Computed values

Task: estimate the r²SCAN+rVV10 result for Gd-doped antipolar orthorhombic Pbca HfO₂ with 6.25% Gd on the cation sites and 1.56% charge-compensating O vacancies on the O sites (on a (111) polar-phase template at +3% epitaxial strain, in its own energetically favored orientation, one Hf₃₀Gd₂O₆₃ quasirandom configuration).
Answer: effective coordination number around Gd 7.0, mean interatomic distance from Gd to its bonded neighbors 2.347 Å, effective coordination number around Hf 6.6, mean interatomic distance from Hf to its bonded neighbors 2.144 Å, effective coordination number around O 3.3 and mean interatomic distance from O to its bonded neighbors 2.151 Å

Task: estimate the r²SCAN+rVV10 result for Hf₀.₅Zr₀.₅O₂ (polar orthorhombic, No. 29) doped with Gd on 12.5% of cation sites and F on 6.25% of anion sites (fully relaxed, single Hf₁₄Zr₁₄Gd₄O₆₀F₄ SQS).
Answer: effective coordination number around Gd 6.9, mean interatomic distance from Gd to its bonded neighbors 2.295 Å, effective coordination number around Hf 6.7, mean interatomic distance from Hf to its bonded neighbors 2.134 Å, effective coordination number around Zr 6.7 and mean interatomic distance from Zr to its bonded neighbors 2.146 Å

Task: estimate the r²SCAN+rVV10 result for O-deficient, Gd-doped monoclinic Hf₀.₇₅Zr₀.₂₅O₂ (P21/c), 12.5% of cation sites holding Gd and 3.12% of O sites empty for charge neutrality (fully relaxed, single Hf₂₁Zr₇Gd₄O₆₂ SQS).
Answer: effective coordination number around Gd 6.7, mean interatomic distance from Gd to its bonded neighbors 2.308 Å, effective coordination number around Hf 6.6, mean interatomic distance from Hf to its bonded neighbors 2.124 Å, effective coordination number around Zr 6.4 and mean interatomic distance from Zr to its bonded neighbors 2.129 Å

Q: What does r²SCAN+rVV10 give for P42/nmc tetragonal HfO₂, Gd on 12.5% of cation sites, compensating O vacancies on 3.12% of O sites (on a (111) polar-phase template at 0% epitaxial strain, in its own energetically favored orientation, one Hf₂₈Gd₄O₆₂ quasirandom configuration) (remark: the tetragonal cell is distorted, and is tetragonal only on average)?
A: The effective coordination number around Gd is 7.7, the mean interatomic distance from Gd to its bonded neighbors is 2.361 Å, the effective coordination number around Hf is 6.7, the mean interatomic distance from Hf to its bonded neighbors is 2.138 Å, the effective coordination number around O is 3.4 and the mean interatomic distance from O to its bonded neighbors is 2.157 Å.

Q: What does r²SCAN+rVV10 give for the polar Pca2₁ phase of Hf₀.₅Zr₀.₅O₂ with 12.5 cat.% Gd and compensating vacancies on 3.12% of O sites (on a (111) polar-phase template at +2% epitaxial strain, in its own energetically favored orientation, one Hf₁₄Zr₁₄Gd₄O₆₂ quasirandom configuration) (remark: the best-oriented polar phase is strongly distorted)?
A: The effective coordination number around Gd is 6.7, the mean interatomic distance from Gd to its bonded neighbors is 2.330 Å, the effective coordination number around Hf is 6.4, the mean interatomic distance from Hf to its bonded neighbors is 2.133 Å, the effective coordination number around Zr is 6.4 and the mean interatomic distance from Zr to its bonded neighbors is 2.147 Å.